Within r²SCAN+rVV10, Zn on B's site in hexagonal BN (remark: this charge state isn't settled) is found to have a minimum Zn–N interatomic distance in charge state +1 of 1.91 angstrom and a distance of the Zn atom from the lattice site, charge +1 of 1.26 angstrom. A Zn_Al center in Al₇BN₈ in Cm, monoclinic (ordered compound, not a random alloy, Wyckoff site 4b, 4 × N at d_avg = 1.90 Å) was studied in DFT-r2SCAN, where its minimum Zn–N interatomic distance in charge state +3 equals 1.84 angstrom, its distance of the Zn atom from the lattice site, charge +3 equals 0.32 angstrom, its minimum Zn–N interatomic distance in charge state +2 equals 1.87 angstrom and its distance of the Zn atom from the lattice site, charge +2 equals 0.28 angstrom. Zn on Al's site in ScAl7N8 in Cm (an ordered alloy, on the 2a site with 4 N neighbours at a mean 1.91 Å) was studied in DD-RSH-CAM, where its minimum Zn–N interatomic distance in charge state +1 equals 1.96 angstrom, its distance of the Zn atom from the lattice site, charge +1 equals 0.49 angstrom, its minimum Zn–N interatomic distance in charge state 0 equals 2.02 angstrom, its distance of the Zn atom from the lattice site, charge 0 equals 0.15 angstrom, its minimum Zn–N interatomic distance in charge state -1 equals 2.02 angstrom and its distance of the Zn atom from the lattice site, charge -1 equals 0.03 angstrom. Within DFT-r2SCAN, a Zn_In center in w-indium mononitride is found to have a minimum Zn–N interatomic distance in charge state 0 of 2.04 angstrom, a distance of the Zn atom from the lattice site, charge 0 of 0.02 angstrom, a minimum Zn–N interatomic distance in charge state -1 of 2.06 angstrom and a distance of the Zn atom from the lattice site, charge -1 of 0.01 angstrom. A Zn_Ta center in orthorhombic tritantalum pentanitride (Wyckoff position 8f, coordinated by 6 N at 2.09 Å on average) was studied in DFT-HSE06 (remark: this charge state isn't settled), where its minimum Zn–N interatomic distance in charge state +1 equals 1.96 angstrom, its distance of the Zn atom from the lattice site, charge +1 equals 0.28 angstrom, its minimum Zn–N interatomic distance in charge state 0 equals 1.96 angstrom, its distance of the Zn atom from the lattice site, charge 0 equals 0.25 angstrom, its minimum Zn–N interatomic distance in charge state -3 equals 1.96 angstrom and its distance of the Zn atom from the lattice site, charge -3 equals 0.12 angstrom. Within DFT-HSE06, a Znᵢ center in beta-trisilicon tetranitride is found to have a minimum Zn–N interatomic distance in charge state +2 of 2.20 angstrom, a minimum Zn–N interatomic distance in charge state +1 of 2.42 angstrom, a minimum Zn–N interatomic distance in charge state 0 of 2.62 angstrom and a minimum Zn–N interatomic distance in charge state -2 of 2.58 angstrom.